Simulation summary

PBEsol predicts that Fe2MnSi in Fm-3m (+1.2% shear strain between [110] and [001]) has a lowest ω_opt(Γ) (< 0 if imaginary) of 246.7 cm⁻¹.
r2SCAN+D3(BJ) gives PtS6SnZr in P3m1 a lowest ω_opt(Γ) (< 0 if imaginary) of 24.60 cm⁻¹.